First-principles data

We ran diffusion Monte Carlo on cohesion (with LDA's fixed nodes, against r2SCAN+rVV10) on SiTe [Cmc2_1] and found that its DMC correction to the cohesive energy is -0.04 eV/atom.

When S [Pnnm] is calculated with diffusion Monte Carlo on cohesion (with LDA's fixed nodes, against r2SCAN+rVV10), the DMC correction to the cohesive energy is -0.17 eV/atom.

When ZrBa6O8 [Fm-3m] is calculated with diffusion Monte Carlo on cohesion (with LDA's fixed nodes, against r2SCAN), the DMC correction to the cohesive energy is -0.07 eV/atom.

We ran diffusion Monte Carlo on cohesion (with LDA's fixed nodes, against r2SCAN) on Al2MgSiN4 [I-42m] and found that its DMC correction to the cohesive energy is 0.02 eV/atom.